Calculations on a Ga atom (bonded to 5 O; 3.20 Å from the defect) at interstitial H (charge -1; as H on metal; nearest metals Ga at 1.6 Å, Ga at 1.7 Å, Ga at 2.7 Å, Ga at 3.1 Å and Ga at 3.1 Å) in amorphous InGaO_x (In/Ga = 1/5) with r2SCAN (remark: not checked against measurements; a learned potential made the glass; usually not the lowest form at this charge; without the cell's charged background, about 0.2 eV higher per unit of positive charge; with the core hole its sign may differ) yield an initial-state Ga 1s core-level shift (CLS) from the mean Ga binding energy in the defect-free film of -0.32 eV and an initial-state chemical shift of the Ga 1s XPS binding energy from the same atom's defect-free value of 0.00 eV.